- thorium molybdenum boride (ThMoB4) (Cmmm), paired B-on-Mo and Mo-on-B antisites, charge: 0: r²SCAN (remark: ends as another defect, in which an exchanged atom lies far from the site that it was given) energy to exchange two nearby atoms 4.13 eV
- orthorhombic MnCoSi: r²SCAN net moment 1.3 μB per atom
- SrMg4Ag2 intermetallic (P4_2/mnm), (1 0 0) slab, top layer Mg, then Mg and Ag and, on the other side, top layer Sr, then Mg: r²SCAN mean surface energy 0.81 J/m², mean tensile surface stress averaged over directions 0.3 N/m
- KAsF6 (R-3m), strontium replacing potassium: HSE06 transition level above valence band (+1/-1) 6.17 eV, transition level below conduction band (+1/-1) 1.79 eV
- BaAl2 intermetallic (Fd-3m), (1 1 0) slab, top layer a half-occupied layer of Al, then BaAl: r²SCAN surface energy 0.6 J/m²
- Ag2GeO3(0 0 1) slab (P2_12_12_1), top layer Ag, then O, from the bulk band edges: HSE06 electron affinity 5.8 eV
- iron cobalt silicide (Fe6CoSi) (P4/mmm), (1 0 1) slab, top layer 2 Fe, then CoSi: r²SCAN work function 3.9 eV
- perovskite SrVO3: r2SCAN+U nearest neighbours (V–O) 1.92 Å, nearest neighbours (Sr–O) 2.72 Å
- calcium gallium oxide (Ca2Ga2O5) (Ima2): r²SCAN nearest neighbours (Ga–O) 1.82 Å, nearest neighbours (Ca–O) 2.31 Å
- scandium telluride (Sc2Te3) (Fddd), neutral tellurium vacancy, 32h site at (0.12, 0.37, 0.54), Te-rich conditions: r2SCAN+rVV10 defect formation energy 3.0 eV
- magnesium molybdenum nitride (MgMoN2) (P6_3/mmc), interstitial nitrogen, in the growth limit that most favours this defect: r2SCAN with HSE06 band edges (remark: further charges may be stable) formation energy with Fermi level in mid gap 5.77 eV
- Sr6GeO8 (Fm-3m), (100) surface, ending in O over Sr4O2, from the bulk band edges: r²SCAN ionization potential 3.6 eV
- barium yttrium silver telluride (BaYAgTe3) (Cmcm), cobalt replacing yttrium, in the growth limit that most favours this defect: r2SCAN+rVV10 with HSE06 band edges (remark: further charges may be stable) formation energy with Fermi level in mid gap 1.32 eV
- BeGeN2 (Pna2_1), beryllium-on-germanium antisite: r2SCAN with HSE06 band edges (remark: further charges may be stable) transition level above valence band (-1/-2) 1.57 eV, transition level below conduction band (-1/-2) 3.46 eV
- potassium terbium sulfide (KTbS2) (R-3m), magnesium replacing terbium: r2SCAN+rVV10 with HSE06 band edges unpaired electrons outside 4f shells (charge +1) 0.00, unpaired electrons outside 4f shells (charge 0) 1, unpaired electrons outside 4f shells (charge -1) 0.00
- LaIn3 intermetallic (Pm-3m), (1 0 0) slab, top layer 2 In, then LaIn: r²SCAN work function 4.0 eV
- K2SbF5(0 0 1) slab (Cmcm), top layer 2 F, then K2SbF: r²SCAN filled surface states above valence top 0.32 eV, tensile surface stress averaged over directions 0.1 N/m
- NbF4 (I4/mmm), (001) surface, ending in F over NbF2: r2SCAN+rVV10 moment within spheres of topmost atoms (Nb) 0.40 μB
- GeSb2Te4 (R3m), tellurium-on-antimony antisite, on the 3a site, fractional coordinates 0, 0, 0.24: r2SCAN+rVV10 with HSE06 band edges (remark: further charges may be stable) transition level above valence band (+1/-1) 0.09 eV, transition level below conduction band (+1/-1) 0.31 eV
- calcium niobium oxide (Ca4Nb2O9) (P2_1/c), (1 0 -1) slab, top layer O, then CaO2, from the bulk band edges: HSE06 electron affinity 2.9 eV
- Ag2HgGeTe2Se2(0 0 1) slab (C2), top layer a half-occupied layer of Hg, then Te, from the bulk band edges: HSE06 ionization potential 5.3 eV
- aluminum tantalum oxide (AlTaO4) (I4_1md), hydrogen in an interstitial position: DD-RSH-CAM transition level above valence band (+1/0) 4.71 eV, transition level below conduction band (+1/0) 0.85 eV, transition level above valence band (0/-1) 5.15 eV, transition level below conduction band (0/-1) 0.41 eV
- Ag2ZnSnTe2S2 (Fmm2), (001) surface, ending in 2 Ag over 2 S and, on the other side, ending in 2 Te over Sn: r2SCAN+rVV10 mean surface energy 0.51 J/m², mean tensile surface stress averaged over directions 0.5 N/m
- strontium iridium arsenide (SrIr2As2) (I4/mmm), (0 0 1) slab, top layer As, then 2 Ir: r²SCAN work function 4.4 eV